Simulation summary

r²SCAN gives SiO<sub>2</sub> in I4/mmm (remark: with most of the surface rearranged) an average surface energy of the equilibrium crystal shape of 0.77 J/m2, a percentage area of the main crystallographic form in the equilibrium habit of 77 %, a flatness of the crystal's equilibrium form of 1, a particle elongation (Gibbs–Wulff construction) of 1.78 and a formation energy of a 5 nm nanoparticle of -2.856 eV per atom. Measurements on SiO2 (phase not stated) find a mean surface energy of 0.307 J/m² (silica).
PBEsol predicts that ε-Cu<sub>3</sub>Sb (remark: with most of the surface rearranged) has an average surface energy of the equilibrium crystal shape of 0.62 J/m2, a percentage area of the main crystallographic form in the equilibrium habit of 33 %, a flatness of the crystal's equilibrium form of 1.37, a particle elongation (Gibbs–Wulff construction) of 1.13, a sphericity of the equilibrium crystal shape of 0.88 and a formation energy of a 5 nm nanoparticle of 0.146 eV per atom.
r²SCAN gives TaHfSrKN<sub>4</sub> in P4/nmm an average surface energy of the equilibrium crystal shape of 0.51 J/m2, a percentage area of the main crystallographic form in the equilibrium habit of 71 %, a flatness of the crystal's equilibrium form of 4.76, a particle elongation (Gibbs–Wulff construction) of 1, a sphericity of the equilibrium crystal shape of 0.61 and a formation energy of a 5 nm nanoparticle of -1.214 eV per atom.
LDA predicts that B-type Dy<sub>2</sub>O<sub>3</sub> has an average surface energy of the equilibrium crystal shape of 1.23 J/m2, a percentage area of the main crystallographic form in the equilibrium habit of 25 %, a flatness of the crystal's equilibrium form of 1.22, a particle elongation (Gibbs–Wulff construction) of 1.03, a sphericity of the equilibrium crystal shape of 0.89 and a formation energy of a 5 nm nanoparticle of -3.784 eV per atom.
r²SCAN+rVV10 predicts that Ta<sub>11</sub>Se<sub>2</sub>S<sub>3</sub> in C2/m has an average surface energy of the equilibrium crystal shape of 0.83 J/m2, a percentage area of the main crystallographic form in the equilibrium habit of 69 %, a flatness of the crystal's equilibrium form of 5.14, a particle elongation (Gibbs–Wulff construction) of 1.03, a sphericity of the equilibrium crystal shape of 0.61 and a formation energy of a 5 nm nanoparticle of -0.367 eV per atom.
r²SCAN gives Ra<sub>2</sub>BaLaPd<sub>4</sub> intermetallic in P2<sub>1</sub>/m an average surface energy of the equilibrium crystal shape of 0.38 J/m2, a percentage area of the main crystallographic form in the equilibrium habit of 49 %, a flatness of the crystal's equilibrium form of 1.97, a particle elongation (Gibbs–Wulff construction) of 1.15, a sphericity of the equilibrium crystal shape of 0.81 and a formation energy of a 5 nm nanoparticle of -0.478 eV per atom.
r²SCAN+rVV10 gives Sb<sub>2</sub>Te<sub>3</sub> in Pmma an average surface energy of the equilibrium crystal shape of 0.28 J/m2, a percentage area of the main crystallographic form in the equilibrium habit of 33 %, a flatness of the crystal's equilibrium form of 1.59, a particle elongation (Gibbs–Wulff construction) of 1.51, a sphericity of the equilibrium crystal shape of 0.86 and a formation energy of a 5 nm nanoparticle of -0.015 eV per atom.
r²SCAN predicts that Ba<sub>3</sub>YPd<sub>4</sub> intermetallic in P2<sub>1</sub>/m has an average surface energy of the equilibrium crystal shape of 0.44 J/m2, a percentage area of the main crystallographic form in the equilibrium habit of 46 %, a flatness of the crystal's equilibrium form of 1.72, a particle elongation (Gibbs–Wulff construction) of 1.13, a sphericity of the equilibrium crystal shape of 0.84 and a formation energy of a 5 nm nanoparticle of -0.510 eV per atom.
r²SCAN gives Hf<sub>4</sub>Si<sub>5</sub>Se in Cmcm an average surface energy of the equilibrium crystal shape of 0.61 J/m2, a percentage area of the main crystallographic form in the equilibrium habit of 73 %, a flatness of the crystal's equilibrium form of 5.37, a particle elongation (Gibbs–Wulff construction) of 1.16, a sphericity of the equilibrium crystal shape of 0.58 and a formation energy of a 5 nm nanoparticle of -0.704 eV per atom.
r²SCAN predicts that AgIr<sub>2</sub>As<sub>2</sub>Cl in I4/mmm (face: (0 0 1)) has an average surface energy of the equilibrium crystal shape of 0.36 J/m2, a percentage area of the main crystallographic form in the equilibrium habit of 77 %, a flatness of the crystal's equilibrium form of 6.88, a particle elongation (Gibbs–Wulff construction) of 1, a sphericity of the equilibrium crystal shape of 0.54 and a formation energy of a 5 nm nanoparticle of -0.292 eV per atom.
PBEsol gives the strontium calcium bismuth nitride SrCa<sub>2</sub>BiN in P4/mmm (face: (0 0 1)) (remark: with most of the surface rearranged) an average surface energy of the equilibrium crystal shape of 0.88 J/m2, a percentage area of the main crystallographic form in the equilibrium habit of 44 %, a flatness of the crystal's equilibrium form of 1, a particle elongation (Gibbs–Wulff construction) of 1.03, a sphericity of the equilibrium crystal shape of 0.98 and a formation energy of a 5 nm nanoparticle of -0.875 eV per atom.
r²SCAN gives NaMgHf<sub>3</sub>Zr intermetallic in P-3m1 an average surface energy of the equilibrium crystal shape of 0.75 J/m2, a percentage area of the main crystallographic form in the equilibrium habit of 61 %, a flatness of the crystal's equilibrium form of 2.99, a particle elongation (Gibbs–Wulff construction) of 1, a sphericity of the equilibrium crystal shape of 0.74 and a formation energy of a 5 nm nanoparticle of 0.233 eV per atom.
r²SCAN gives L12 SnNi<sub>3</sub> in Pm-3m an average surface energy of the equilibrium crystal shape of 1.67 J/m2, a flatness of the crystal's equilibrium form of 1, a particle elongation (Gibbs–Wulff construction) of 1, a sphericity of the equilibrium crystal shape of 0.92 and a formation energy of a 5 nm nanoparticle of 0.042 eV per atom.
r²SCAN predicts that Li7SrCo10Al12 in Amm2 has an average surface energy of the equilibrium crystal shape of 0.66 J/m2, a percentage area of the main crystallographic form in the equilibrium habit of 68 %, a flatness of the crystal's equilibrium form of 4.41, a particle elongation (Gibbs–Wulff construction) of 1 and a formation energy of a 5 nm nanoparticle of -0.236 eV per atom.
r²SCAN+rVV10 gives 4H-ZnSe an average surface energy of the equilibrium crystal shape of 0.67 J/m2 and a flatness of the crystal's equilibrium form of 1. In experiments on ZnSe (F-43m), the surface energy is 0.6 J/m² ((110) face, fracture energy, fracture experiments).
r²SCAN+rVV10 predicts that Sr<sub>20</sub>Ag<sub>17</sub>Au<sub>16</sub> intermetallic in Cm has an average surface energy of the equilibrium crystal shape of 0.68 J/m2, a percentage area of the main crystallographic form in the equilibrium habit of 32 %, a flatness of the crystal's equilibrium form of 1.94, a particle elongation (Gibbs–Wulff construction) of 1.04 and a formation energy of a 5 nm nanoparticle of -0.336 eV per atom.
r²SCAN predicts that Rb2Mg2(SO4)3 in P213 (remark: with most of the surface rearranged) has an average surface energy of the equilibrium crystal shape of 0.62 J/m2, a flatness of the crystal's equilibrium form of 1, a particle elongation (Gibbs–Wulff construction) of 1 and a formation energy of a 5 nm nanoparticle of -2.060 eV per atom.
r²SCAN gives the barium scandium ruthenium antimonide BaSc<sub>4</sub>Ru<sub>3</sub>Sb in P4/nmm an average surface energy of the equilibrium crystal shape of 0.47 J/m2, a percentage area of the main crystallographic form in the equilibrium habit of 77 %, a flatness of the crystal's equilibrium form of 6.04, a particle elongation (Gibbs–Wulff construction) of 1, a sphericity of the equilibrium crystal shape of 0.56 and a formation energy of a 5 nm nanoparticle of -0.626 eV per atom.
r²SCAN+rVV10 predicts that the scandium telluride ScTe in P4/nmm has an average surface energy of the equilibrium crystal shape of 0.43 J/m2, a percentage area of the main crystallographic form in the equilibrium habit of 51 %, a flatness of the crystal's equilibrium form of 1.82, a particle elongation (Gibbs–Wulff construction) of 1, a sphericity of the equilibrium crystal shape of 0.78 and a formation energy of a 5 nm nanoparticle of -1.200 eV per atom.
r²SCAN gives the potassium yttrium manganese oxide KYMnO<sub>4</sub> in Pbcm an average surface energy of the equilibrium crystal shape of 0.44 J/m2, a percentage area of the main crystallographic form in the equilibrium habit of 73 %, a flatness of the crystal's equilibrium form of 4.71, a particle elongation (Gibbs–Wulff construction) of 1.03, a sphericity of the equilibrium crystal shape of 0.61 and a formation energy of a 5 nm nanoparticle of -2.594 eV per atom.
r²SCAN predicts that the potassium scandium tantalum nitride KSc<sub>2</sub>Ta<sub>3</sub>N<sub>6</sub> in P-6m2 has an average surface energy of the equilibrium crystal shape of 1.19 J/m2, a percentage area of the main crystallographic form in the equilibrium habit of 51 %, a flatness of the crystal's equilibrium form of 2.14, a particle elongation (Gibbs–Wulff construction) of 1, a sphericity of the equilibrium crystal shape of 0.82 and a formation energy of a 5 nm nanoparticle of -1.371 eV per atom.
r²SCAN+U predicts that the manganese hafnium selenide MnHf<sub>3</sub>Se<sub>7</sub> in P-3 has an average surface energy of the equilibrium crystal shape of 0.32 J/m2, a percentage area of the main crystallographic form in the equilibrium habit of 51 %, a flatness of the crystal's equilibrium form of 2.95, a particle elongation (Gibbs–Wulff construction) of 1, a sphericity of the equilibrium crystal shape of 0.76 and a formation energy of a 5 nm nanoparticle of -1.341 eV per atom.
r²SCAN predicts that the sodium yttrium iridium silicide Na<sub>2</sub>YIr<sub>4</sub>Si<sub>4</sub> in I4/mmm (face: (0 0 1)) has an average surface energy of the equilibrium crystal shape of 0.63 J/m2, a percentage area of the main crystallographic form in the equilibrium habit of 69 %, a flatness of the crystal's equilibrium form of 4.64, a particle elongation (Gibbs–Wulff construction) of 1, a sphericity of the equilibrium crystal shape of 0.63 and a formation energy of a 5 nm nanoparticle of -0.666 eV per atom.
r²SCAN+rVV10 gives the cesium copper hafnium selenide CsCuHfSe<sub>3</sub> in Cmcm an average surface energy of the equilibrium crystal shape of 0.50 J/m2, a percentage area of the main crystallographic form in the equilibrium habit of 27 %, a flatness of the crystal's equilibrium form of 1.19, a particle elongation (Gibbs–Wulff construction) of 1.05, a sphericity of the equilibrium crystal shape of 0.92 and a formation energy of a 5 nm nanoparticle of -1.211 eV per atom.
r²SCAN predicts that PbSnB<sub>2</sub>O<sub>6</sub> in R-3 has an average surface energy of the equilibrium crystal shape of 0.68 J/m2, a percentage area of the main crystallographic form in the equilibrium habit of 38 %, a flatness of the crystal's equilibrium form of 1.76, a particle elongation (Gibbs–Wulff construction) of 1, a sphericity of the equilibrium crystal shape of 0.88 and a formation energy of a 5 nm nanoparticle of -2.079 eV per atom.
r²SCAN predicts that the tantalum niobium sulfide Ta<sub>3</sub>Nb<sub>2</sub>S<sub>2</sub> in I4/mmm has an average surface energy of the equilibrium crystal shape of 0.37 J/m2, a percentage area of the main crystallographic form in the equilibrium habit of 86 %, a flatness of the crystal's equilibrium form of 11.43, a particle elongation (Gibbs–Wulff construction) of 1 and a sphericity of the equilibrium crystal shape of 0.41.
r²SCAN+rVV10 gives the magnesium fluoride MgF<sub>2</sub> in Pnma an average surface energy of the equilibrium crystal shape of 0.67 J/m2, a percentage area of the main crystallographic form in the equilibrium habit of 26 %, a flatness of the crystal's equilibrium form of 1.57, a particle elongation (Gibbs–Wulff construction) of 1.04, a sphericity of the equilibrium crystal shape of 0.89 and a formation energy of a 5 nm nanoparticle of -3.703 eV per atom.
r²SCAN gives corundum-type V<sub>2</sub>O<sub>3</sub> an average surface energy of the equilibrium crystal shape of 1.48 J/m2, a percentage area of the main crystallographic form in the equilibrium habit of 41 %, a flatness of the crystal's equilibrium form of 1, a particle elongation (Gibbs–Wulff construction) of 1.02, a sphericity of the equilibrium crystal shape of 0.95 and a formation energy of a 5 nm nanoparticle of -2.537 eV per atom.
r²SCAN+rVV10 predicts that wurtzite BeTe in P63mc has an average surface energy of the equilibrium crystal shape of 0.65 J/m2 and a flatness of the crystal's equilibrium form of 1.
r²SCAN gives the aluminum titanium niobium oxide AlTiNbO<sub>6</sub> in I4 an average surface energy of the equilibrium crystal shape of 0.60 J/m2, a percentage area of the main crystallographic form in the equilibrium habit of 72 %, a flatness of the crystal's equilibrium form of 1 and a formation energy of a 5 nm nanoparticle of -2.988 eV per atom.
r²SCAN+rVV10 predicts that CsAuTlIn3 in P4/nmm has an average surface energy of the equilibrium crystal shape of 0.27 J/m2, a percentage area of the main crystallographic form in the equilibrium habit of 62 %, a flatness of the crystal's equilibrium form of 2.88, a particle elongation (Gibbs–Wulff construction) of 1, a sphericity of the equilibrium crystal shape of 0.73 and a formation energy of a 5 nm nanoparticle of -0.156 eV per atom.
r²SCAN predicts that LiRbCsPO<sub>4</sub> in Pnma has an average surface energy of the equilibrium crystal shape of 0.24 J/m2, a percentage area of the main crystallographic form in the equilibrium habit of 53 %, a flatness of the crystal's equilibrium form of 2, a particle elongation (Gibbs–Wulff construction) of 1.05, a sphericity of the equilibrium crystal shape of 0.78 and a formation energy of a 5 nm nanoparticle of -2.396 eV per atom.